Calculated properties

tetraarsenic trisulfide (R-3m) was studied in HSE12, where its computed lowest direct bandgap equals 0.471 eV. Within PBEsol, Pd3FePt4 (P4/mmm) (on the lattice of Mn3FePt4) is found to have a compression modulus of 265 GPa. InAl2As3 (Cc) was studied in MACE-MPA-0+D3(BJ) (machine-learned potential), where its compression modulus equals 77 GPa. Within r²SCAN+rVV10, Mo4AlGeC2 (P-6m2) (-1.2% biaxial strain in the (10-10) plane) is found to have a cell volume per atom of 13 Å³ per atom. Within PBEsol, sodium bismuth sulfide (Pmmn) is found to have a density of 5.273 g/cm^3 and an avg. NN distance rNN of 2.768 Å. HfZrTa2N4 (R3m) (on the lattice of HfZrV2N4) was studied in r2SCAN, where its computed band gap Eg equals 0.0 eV. Within rVV10, C4Se6 (P2_1/c) is found to have a hole effective mass mh* harmonically averaged over directions of 1.196 m_0. Sr3Mg4Y (P4/mmm) was studied in SevenNet-l3i5 (machine-learned potential), where its compression modulus equals 26 GPa.